First-principles data

monoclinic Tb2Co3Ge5 (C2/c) by DFT-PBE -> lattice constant a 11.09 Å, lattice constant b 11.81 Å, lattice constant c 5.757 Å, β of the conventional cell 119.4 °
tetragonal CaMgHf2P4 (P4/mmm) by DFT-r2SCAN -> bulk modulus 103 GPa
cubic Mn (Im-3m) by DFT-PBEsol (remark: not the ground state) -> elastic constant C12 253.0 GPa, elastic constant C44 141.7 GPa, largest spin moment on one atom 0.633 μB [measured: Mn (α-Mn, I-43m): ordered moment 1.78 μB (for Mn, second of four inequivalent Mn sites)]
BiSbSeTe2, two-dimensional (2D) nanosheet, biaxial strain ε∥ = +1.5% by r2SCAN+D3(BJ) -> energy relative to the unstrained cell 3.202 meV/atom, mean in-plane stress, positive in tension 1.201 N/m